MgTiN2 (R-3m) was studied in HSE, where its formation energy equals -1.4 eV per atom.